First-principles data

Calculations on BiSbSc$_{2}$Se$_{6}$ (Cm, monoclinic) (+3% shear strain between [001] and [010]) with MACE-MPA-0+D3(BJ) (machine-learned potential) yield an elastic strain energy of 1.881 meV per atom and a σ$_{shear}$ of 0.799 GPa.